- amorphous GeSe, reaction Ge-Se + HCl → Ge-Cl + H-Se of one molecule with one Ge-Se bond, at one 2.55 Å bond picked for a low transition state, with the attacked Ge bonded to 2 Se, and the leaving Se to 2 Ge at an angle of 107° to the bond: PBE0-D3(BJ) on r2SCAN+rVV10 geometries (remark: a learned potential made the glass; the attacked bond doesn't fully break) computed Eg(Γ) at the transition state 1.90 eV, computed Γ-point band gap of the product supercell 1.86 eV
- amorphous-phase Na2Si2O5, reaction Na-O + HF → Na-F + H-O of one molecule with one Na-O bond, at one 2.39 Å bond picked as typical, with the attacked Na bonded to 4 O, and the leaving O to 1 Si and 5 Na at angles of 80°, 81°, 105°, 117° and 155° to the bond: PBE0-D3(BJ) on r2SCAN+rVV10 geometries (remark: a learned potential made the glass; the molecule falls apart with no barrier) computed Γ-point band gap of the product supercell 6.09 eV
- amorphous SiOₓ with x = 1.75 (modelled as Si40O70), reaction Si-Si + HBr → Si-Br + H-Si of one molecule with one Si-Si bond, at one 2.32 Å bond picked as typical, with the attacked Si bonded to 3 O and 1 Si, and the leaving Si to 2 O and 2 Si at angles of 106°, 106° and 117° to the bond: r2SCAN+rVV10 (remark: the glass is a bond-switching model) computed band gap at Γ of the host cell before the molecule is added 5.02 eV, computed cell bandgap at the Γ point with the molecule adjacent, prior to reaction 5.08 eV, computed Eg(Γ) at the transition state 4.06 eV, computed Γ-point band gap of the product supercell 4.45 eV
- amorphous-phase Nb2O5, reaction Nb-O + H2 → Nb-H + H-O of one molecule with one Nb-O bond, attack on Nb bonded to 7 O, cleaving one typical 1.89 Å bond to O that bridges 2 Nb at 139°: PBE0-D3(BJ) on r2SCAN+rVV10 geometries (remark: a learned potential made the glass; reducing the cations instead may be far more favourable; the attacked bond doesn't fully break) computed Eg(Γ) at the transition state 4.54 eV, computed Γ-point band gap of the product supercell 3.94 eV
- amorphous-phase GeSe2, reaction Se-Se + H2S → Se-SH + H-Se of one molecule with one Se-Se bond, d(Se–Se) = 2.34 Å, site selected for a low-lying TS, attacked Se (1 Se + 1 Ge), leaving Se (1 Se + 1 Ge, at 102° to the bond): PBE0-D3(BJ) on r2SCAN+rVV10 geometries (remark: a learned potential made the glass) computed band gap at Γ of the host cell before the molecule is added 2.39 eV, computed cell bandgap at the Γ point with the molecule adjacent, prior to reaction 2.40 eV, computed Eg(Γ) at the transition state 2.23 eV, computed Γ-point band gap of the product supercell 2.43 eV
- amorphous Hf2Si2O5N2, reaction Si-O + HCl → Si-Cl + H-O of one molecule with one Si-O bond, at one 1.6 Å bond picked for a low transition state and for a low product, with the attacked Si bonded to 3 O and 1 N, and the leaving O to 1 Si and 1 Hf at an angle of 137° to the bond: r2SCAN+rVV10 (remark: a learned potential made the glass; the attacked bond doesn't fully break; a higher saddle may lie on the way) computed Eg(Γ) at the transition state 3.24 eV
- amorphous La2O3, reaction La-O + NH3 → La-NH2 + H-O of one molecule with one La-O bond, at one 3.6 Å bond picked for a low transition state and for a low product, with the attacked La bonded to 6 O, and the leaving O to 4 La at angles of 75°, 89°, 133° and 148° to the bond: r2SCAN+rVV10 (remark: a learned potential made the glass) computed band gap at Γ of the host cell before the molecule is added 3.60 eV
- amorphous-phase GeS2, reaction Ge-S + H2S → Ge-SH + H-S of one molecule with one Ge-S bond, attack on Ge bonded to 4 S, cleaving one typical 2.22 Å bond to S that bridges 2 Ge at 106°: PBE0-D3(BJ) on r2SCAN+rVV10 geometries (remark: a learned potential made the glass) computed band gap at Γ of the host cell before the molecule is added 3.00 eV, computed cell bandgap at the Γ point with the molecule adjacent, prior to reaction 3.05 eV, computed Eg(Γ) at the transition state 2.91 eV, computed Γ-point band gap of the product supercell 3.03 eV
- amorphous-phase Al2SiO5, reaction Al-O + H2 → Al-H + H-O of one molecule with one Al-O bond, for one representative 1.74 Å Al–O bond, attacked Al coordinated by 4 O, leaving O by 3 Al, at 100° and 129° to the breaking bond: PBE0-D3(BJ) on r2SCAN+rVV10 geometries (remark: a learned potential made the glass; the attacked bond doesn't fully break) computed Γ-point band gap of the product supercell 6.03 eV
- amorphous-phase AlN, reaction Al-N + CH3OH → Al-OCH3 + H-N of one molecule with one Al-N bond, one typical site with d(Al–N) = 1.89 Å, CN(attacked Al) = 4 N, CN(leaving N) = 4 Al, ∠Al–N–Al = 100°, 121° and 122° to this bond: PBE0-D3(BJ) on r2SCAN+rVV10 geometries (remark: a learned potential made the glass; the molecule falls apart with no barrier; the attacked bond doesn't fully break) computed Γ-point band gap of the product supercell 4.52 eV
- amorphous ZnSnO3, reaction Zn-O + HCl → Zn-Cl + H-O of one molecule with one Zn-O bond, at one 1.93 Å bond picked as typical, with the attacked Zn bonded to 4 O, and the leaving O to 3 Zn and 1 Sn at angles of 110°, 119° and 126° to the bond: PBE0-D3(BJ) on r2SCAN+rVV10 geometries (remark: a learned potential made the glass; the molecule falls apart with no barrier; the attacked bond doesn't fully break) computed Γ-point band gap of the product supercell 2.98 eV
- OH-containing amorphous SiO2 (OH/Si molar ratio 1/6, cell composition Si36O75H6), reaction Si-O + H2S → Si-SH + H-O of one molecule with one Si-O bond, attack on Si bonded to 4 O, cleaving one typical 1.59 Å bond to O that bridges 2 Si at 172°: PBE0-D3(BJ) on r2SCAN+rVV10 geometries (remark: the glass is a bond-switching model) computed band gap at Γ of the host cell before the molecule is added 8.26 eV, computed cell bandgap at the Γ point with the molecule adjacent, prior to reaction 6.05 eV
- amorphous-phase Ta2O5, reaction Ta-O + CH3OH → Ta-OCH3 + H-O of one molecule with one Ta-O bond, one site chosen for a low-lying TS, d(Ta–O) = 1.9 Å, ∠Ta–O–Ta = 130°, 6 O on the attacked Ta, 2 Ta on the leaving O: PBE0-D3(BJ) on r2SCAN+rVV10 geometries (remark: a learned potential made the glass) computed band gap at Γ of the host cell before the molecule is added 5.48 eV, computed cell bandgap at the Γ point with the molecule adjacent, prior to reaction 5.49 eV
- amorphous-phase MgSiO3, reaction Mg-O + H2 → Mg-H + H-O of one molecule with one Mg-O bond, for one 1.91 Å bond chosen for a low-energy transition state, attacked Mg bonded to 5 O, leaving O bonded to 1 Si and 2 Mg at 88° and 170° to that bond: PBE0-D3(BJ) on r2SCAN+rVV10 geometries (remark: a learned potential made the glass; the attacked bond doesn't fully break) computed Eg(Γ) at the transition state 5.49 eV, computed Γ-point band gap of the product supercell 5.74 eV
- amorphous-phase In2O3, reaction In-O + HBr → In-Br + H-O of one molecule with one In-O bond, one scissile bond of 2.06 Å selected for a low-lying transition state, with 5 O around the target In and 3 In around the leaving O, whose other bonds are at 119° and 122° to it: PBE0-D3(BJ) on r2SCAN+rVV10 geometries (remark: a learned potential made the glass) computed band gap at Γ of the host cell before the molecule is added 2.79 eV
- amorphous-phase HfSiO4, reaction Si-O + NH3 → Si-NH2 + H-O of one molecule with one Si-O bond, attack on the Si of one SiO4 unit, at a 1.59 Å bond selected for a low-lying product, leaving O shared by 1 Si and 1 Hf at an angle of 103°: PBE0-D3(BJ) on r2SCAN+rVV10 geometries (remark: a learned potential made the glass) computed band gap at Γ of the host cell before the molecule is added 6.71 eV, computed cell bandgap at the Γ point with the molecule adjacent, prior to reaction 6.51 eV, computed Γ-point band gap of the product supercell 6.68 eV
- amorphous-phase SrTiO3, reaction Ti-O + HF → Ti-F + H-O of one molecule with one Ti-O bond, at one 1.8 Å bond picked as typical, with the attacked Ti bonded to 4 O, and the leaving O to 1 Ti and 4 Sr at angles of 83°, 86°, 106° and 120° to the bond: PBE0-D3(BJ) on r2SCAN+rVV10 geometries (remark: a learned potential made the glass; the molecule falls apart with no barrier; the attacked bond doesn't fully break) computed Γ-point band gap of the product supercell 5.21 eV
- amorphous-phase CaMgSi2O6, reaction Ca-O + NH3 → Ca-NH2 + H-O of one molecule with one Ca-O bond, one 2.31 Å Ca–O bond picked for a low transition state and a low product, attacked Ca bonded to 6 O, leaving O bonded to 1 Si and 2 Ca at 108° and 132° to the bond: PBE0-D3(BJ) on r2SCAN+rVV10 geometries (remark: a learned potential made the glass; the attacked bond doesn't fully break) computed Eg(Γ) at the transition state 5.62 eV, computed Γ-point band gap of the product supercell 5.61 eV
- amorphous-phase InGaZnO4, reaction Zn-O + H2S → Zn-SH + H-O of one molecule with one Zn-O bond, at one 1.97 Å bond picked for a low transition state and for a low product, with the attacked Zn bonded to 4 O, and the leaving O to 2 Zn and 2 In at angles of 84°, 113° and 166° to the bond: PBE0-D3(BJ) on r2SCAN+rVV10 geometries (remark: a learned potential made the glass; the attacked bond doesn't fully break) computed Eg(Γ) at the transition state 3.13 eV, computed Γ-point band gap of the product supercell 2.74 eV
- hydrogenated a-SiC containing 42 atom % H (Si40C44H60 supercell), reaction Si-C + CH3OH → Si-OCH3 + H-C of one molecule with one Si-C bond, for one 1.88 Å bond chosen for a low-energy transition state, attacked Si bonded to 4 C, leaving C bonded to 4 Si at 85°, 119° and 137° to that bond: PBE0-D3(BJ) on r2SCAN+rVV10 geometries (remark: the glass is a bond-switching model) computed band gap at Γ of the host cell before the molecule is added 4.32 eV, computed cell bandgap at the Γ point with the molecule adjacent, prior to reaction 4.33 eV
- amorphous ZrSiO4, reaction Si-O + NH3 → Si-NH2 + H-O of one molecule with one Si-O bond, at one 1.64 Å bond picked as typical, with the attacked Si bonded to 4 O, and the leaving O to 2 Si at an angle of 120° to the bond: PBE0-D3(BJ) on r2SCAN+rVV10 geometries (remark: a learned potential made the glass) computed band gap at Γ of the host cell before the molecule is added 6.26 eV, computed cell bandgap at the Γ point with the molecule adjacent, prior to reaction 6.11 eV, computed Γ-point band gap of the product supercell 5.86 eV
- amorphous-phase Si2N2O, reaction Si-N + CH3OH → Si-OCH3 + H-N of one molecule with one Si-N bond, one 1.73 Å Si-N bond singled out for a low TS, attacked Si center bearing 1 O and 3 N, outgoing N attached to 3 Si with its other bonds 93° and 156° from the one that breaks: PBE0-D3(BJ) on r2SCAN+rVV10 geometries (remark: a learned potential made the glass; the attacked bond doesn't fully break; a higher saddle may lie on the way) computed Eg(Γ) at the transition state 5.07 eV
- amorphous As2Se3, reaction As-As + HF → As-F + H-As of one molecule with one As-As bond, at one 2.57 Å bond picked for a low product, with the attacked As bonded to 2 Se and 1 As, and the leaving As to 2 Se and 1 As at angles of 97° and 98° to the bond: r2SCAN+rVV10 (remark: a learned potential made the glass; a higher saddle may lie on the way) computed Eg(Γ) at the transition state 1.36 eV
- silicon-rich hydrogenated amorphous silicon nitride (SiN:H) with 13% H (modelled as Si52N56H16), reaction Si-Si + HCl → Si-Cl + H-Si of one molecule with one Si-Si bond, at one 2.44 Å bond picked as typical, with the attacked Si bonded to 3 N and 1 Si, and the leaving Si to 3 N and 1 Si at angles of 90°, 114° and 119° to the bond: PBE0-D3(BJ) on r2SCAN+rVV10 geometries (remark: the glass is a bond-switching model) computed band gap at Γ of the host cell before the molecule is added 3.99 eV, computed cell bandgap at the Γ point with the molecule adjacent, prior to reaction 3.96 eV, computed Eg(Γ) at the transition state 3.94 eV, computed Γ-point band gap of the product supercell 4.01 eV